First-principles data

r²SCAN run on Si: the Si(001) surface with 1 Br, 1 Cl and 2 H added, structure cc0c62 finished: energy referenced to the starting point = -2.51 eV
r²SCAN run on InP: the InP(110) surface with 2 O and 4 H added, and 1 P removed, structure 96f655 finished: energy referenced to the starting point = -0.54 eV
PBEsol run on SiC: 4H-SiC with 2 C, 1 F and 1 N added, in charge state +1, structure e8382b finished: energy referenced to the starting point = -0.87 eV
PBEsol run on SiO2: α-quartz with 1 Al, 1 C and 3 H added, and 2 Si removed, in charge state −1, structure c3168b finished: energy referenced to the starting point = -0.39 eV
PBEsol run on Cu: the Cu(111) surface with 1 Cl, 2 O and 1 H added, structure 8c61b6 finished: energy referenced to the starting point = -0.69 eV
r²SCAN run on Ge: germanium with 4 O and 1 Sn added, and 1 Ge removed, structure 73fcb7 finished: energy referenced to the starting point = -0.70 eV
PBEsol run on HfO2: the (−111) surface of monoclinic HfO2 with 4 H added and 1 O removed, structure 1cfb4e finished: energy referenced to the starting point = -0.09 eV
PBEsol run on Al2O3: α-Al2O3 with 1 Mg and 2 H added, and 1 Al removed, in charge state +1, structure 182edf finished: energy referenced to the starting point = -0.07 eV
r²SCAN run on ZrO2: monoclinic ZrO2 with 1 C and 1 Y added, and 1 Zr removed, in charge state −1, structure ac316b finished: energy referenced to the starting point = -0.47 eV
PBEsol run on AlN: AlN with 1 C added, and 1 Al and 2 N removed, in charge state +1, structure 9722b8 finished: energy referenced to the starting point = -1.57 eV